Calculated properties

Q: What does SevenNet-l3i5 (machine-learned potential) give for orthorhombic Pr<sub>2</sub>SOTe (space group #22)?
A: The mixing enthalpy with respect to I4/mmm Pr<sub>2</sub>O<sub>2</sub>Te and I4/mmm Pr<sub>2</sub>S<sub>2</sub>Te is 200.4 meV per atom.